Crystal; System; Theory; Ground-state q_Bader(Hf) [e]; Defect-induced change in the Bader charge on hafnium [e]
m-HfO2; vacancy on the O sublattice next to substitutional S on the O site, charge +2, on the O site with 3 Hf at 2.04 to 2.14 Å, atom: Hf with 5 O at 2.02 to 2.17 Å and 1 S at 2.43 Å, 2.3 Å from the defect; r2SCAN meta-GGA; 2.53; -0.12